Computed values

Formula, System, Theory, Remark, Result
reaction O2* → 2 O* on Ru(0001) precovered with 2.9 tmm per nm², "1.02 nm² cell, tmm: trimethylenemethane", r2SCAN+rVV10//rev-vdW-DF2, "the same calculation in rev-vdW-DF2 missed its lab check on clean surfaces' barriers; no saddle, as the path falls straight to the products; the top lies below the separated reactants or products", energy of the proposed path's top above the separately adsorbed products 3.66 eV
the reaction Si2H6* → SiH3SiH2* + H* on Si-terminated C54-TiSi2(111) precovered with 4.4 CH3CH(CH3)O per nm², 1.36 nm² cell, optB88-vdW//rev-vdW-DF2, "the same calculation in rev-vdW-DF2 missed its lab check on clean surfaces' barriers; the surface itself rearranges; the layer rearranges into a higher form than its reference, and a lower one may exist; an adsorbed state may be short-lived; the layer has a lower arrangement that the search missed; counts from the reactant's rearranged layer; the top may be too high, as its layer is in a higher form than the reactant's; the search may have missed a lower arrangement of the layer; the barrier may be far too high, as the top wasn't joined to the reactant; no saddle, as the path falls straight to the products; further bonds break past the saddle", energy of the proposed path's top above the separately adsorbed products 0.84 eV
splitting of adsorbed H₂ into 2 adsorbed hydrogen atoms on the molybdenum (110) surface carrying 4.5 N(CH₃)₂ species per square nanometer, lateral cell area: 1.12 nm², optB88-vdW//rev-vdW-DF2, "the same calculation in rev-vdW-DF2 missed its lab check on clean surfaces' barriers; the layer rearranges into a higher form than its reference, and a lower one may exist; no saddle, as the path falls straight to the products", energy of the proposed path's top above the separately adsorbed products 1.36 eV; energy of the proposed path's top relative to the gas-phase reactant 0.02 eV
"bond-breaking step SiH₄* → SiH₃* + H* on chlorine-precovered rhodium (111), 4.0 Cl nm⁻²", lateral cell area: 1.01 nm², r2SCAN+rVV10//rev-vdW-DF2, the same calculation in rev-vdW-DF2 missed its lab check on clean surfaces' barriers; an adsorbed state may be short-lived; no saddle was found on the path; the slab's lower magnetic state isn't used; further bonds break past the saddle, energy of the proposed path's top above the separately adsorbed products 2.22 eV
reaction CuCl* → Cu* + Cl* on Al-terminated θ-CuAl2(001) precovered with 4.1 CH3 per nm², lateral cell area: 1.46 nm², rev-vdW-DF2, "this method missed its lab check on clean surfaces' barriers; the surface itself rearranges; an adsorbed atom has sunk below the surface; no saddle, as the path falls straight to the products", energy of the proposed path's top above the separately adsorbed products 0.61 eV